compound; space group; method; shear modulus [GPa]; Young modulus [GPa]
Sc3Mo2Tl2B8; P-6m2, hexagonal; r2SCAN meta-GGA; 91; 230
ordered Mg0.5Hg0.5O; R-3m, rhombohedral; r2SCAN+rVV10; 27; 75
Pt2Au3GeTe12; P2/m, monoclinic; r2SCAN+rVV10; 26; 64
Pb2Be8AlTaO14; Pmc21, orthorhombic; r2SCAN meta-GGA; 132; 326